Calculated properties

the H interstitial near the amorphous Al<sub>2</sub>O<sub>3</sub>/bixbyite In<sub>2</sub>O<sub>3</sub>(001) interface (0.9 Å into the bixbyite In2O3 from interface 1, bonded to 1 O at charge +1, bonded to 1 Al + 1 In at charge -1, Fermi level at the VBM of bixbyite In2O3, against H2 molecules) was studied in DFT-HSE06 (remark: one site in one model; includes a wider rearrangement of the stack; its depth differs with its charge; not checked against measurements), where its E<sub>f</sub> (q = +1) equals -3.65 eV.
Within r²SCAN+rVV10//rev-vdW-DF2, Hf(MeCp) adsorbed on Si-terminated HfSi(210) (axes b < c < a) (remark: the same calculation in rev-vdW-DF2 missed its lab check) is found to have a formation energy, ΔE<sub>form</sub>, using solid Hf, CH<sub>4</sub> gas and H<sub>2</sub> gas as references of 5.55 eV.